We ran PET-OMAD-S (machine-learned potential) on hexagonal Nb4GeC2Sb in P-6m2 (remark: without LO-TO splitting) and found that its ω_max(Γ) is 607 cm^-1. When tetragonal AlLa2Mg in P4/mmm is calculated with DFT-PBEsol, the formation energy is -0.22 eV/atom.